First-principles data

With r2SCAN, we obtain for nitrogen vacancy near the Si₃N₄/GaN(11̄00) interface (3.4 Å into the GaN from interface 2, at a site bonded to 4 Ga) (remark: one site in one model; shallow levels aren't counted) a stable charge with the Fermi level at the VBM of GaN of 1 e and a stable charge with the Fermi level at the CBM of GaN of 0.00 e.